Simulation summary

- a regular Si-Si bond with added H and OH near the interface of SiO2 on Si0.75Ge0.25(001) strained to Si, 1.6 Å into the Si0.75Ge0.25 from interface 1: HISS (remark: one site in one model; a metastable level in HSE06; a lower structure may be missing; its depth differs with its charge; the same calculation in HSE06 missed its lab check) transition level above valence band of Si0.75Ge0.25 (+2/+1) 0.06 eV
- a Si vacancy near the interface of pseudomorphic Si on Si0.75Ge0.25(001), 7.6 Å into the Si0.75Ge0.25 from interface 1, at a site bonded to 1 Ge + 3 Si: TASK (remark: one site in one model; the same calculation in HSE06 missed its lab check) transition level above valence band of Si0.75Ge0.25 (-1/-2) 0.67 eV